Calculated properties

1. layer of (100)-oriented o-Hf0.5Zr0.5O2 with an amorphous SiO2 underlayer, Si atom (bonded to 3 O at 1.62 to 1.63 Å and 1 Si at 2.40 Å; 1.2 Å from the defect's centre; 2.9 Å into the amorphous SiO2 from the interface) at an O vacancy (charge 0; 1.9 Å into the amorphous SiO2 from the interface) in a stack: HSE06 ΔSCF (remark: atoms' shifts narrowly missed their lab check; one small model of the interface; the alloy is an ordered stand-in; the frozen core made Si's shifts 12% too large in test molecules) core-level Si 2p binding-energy shift (relative to the same atom without the defect) -0.48 eV
2. Si28B6P4O75 glass (a borophosphosilicate with Si, B and P in the atomic proportions 14:3:2), reaction P=O + HCl → P(Cl)-OH of one molecule with one P=O bond, at one 1.45 Å bond picked for a low transition state and for a low product, with the attacked P bonded to 4 O, and the double bond's O to 1 P, with the molecule beside it, before it reacts: r2SCAN+rVV10 (remark: the glass is a bond-switching model) distance from the attacked P to the double bond's O 1.47 Å, distance from the attacked P to the molecule's Cl 3.36 Å, distance from the molecule's Cl to the transferred H 1.38 Å, distance from the double bond's O to the transferred H 1.46 Å
3. GaN(0001) with 0.75 ML OH and 0.25 ML H2O together capping every top Ga atom, C atom (in C5HF6O2, which has no bond to the surface; bonded to H and 2 C) of reacted hexafluoroacetylacetone (enol) (split into C5HF6O2 (with no bond to the surface) and H (on O)), surface concentration Γ = 0.95 nm⁻²: r2SCAN on r2SCAN+rVV10 geometries (remark: the slab has an unscreened polarization field; the surface is metastable, as it has a lower form; other products may be lower) Bader charge of C (ground state) 0.04 e, Bader charge of C (with the core hole, counting its charge) -1.23 e, adsorbate's gain of Bader electrons with the core hole (which overstates the charge transfer) 0.10
4. wurtzite CdS (P63mc) with Al on 2.78% of the Cd sites (5.5×10²⁰ cm⁻³), periodic array of neutral dopants, at the undoped r2SCAN+rVV10 lattice, no spin-orbit coupling: LAK on r2SCAN geometries (remark: not checked against measurements) Fermi level above the conduction band edge 0.875 eV